First-principles data

Compound	Case	Theory	Remark	Band position (harmonic approximation) [cm^-1]
H-passivated Si(100)-2×1 surface made up of H–Si–Si–H dimers	gain peak (mostly the antisymmetric C-H stretch of CH3 bonded to N; the higher in wavenumber of 2 such) in the infrared difference spectrum (after less before, reacting groups only, field normal to the surface, 20 cm-1 line width) of the step Si-H* + HfCp(NMe2)3 → Si-Hf(C5H5)(NMe2)2* + HNMe2, 1.2 nm² supercell	r2SCAN+rVV10	the product may have lower forms	3081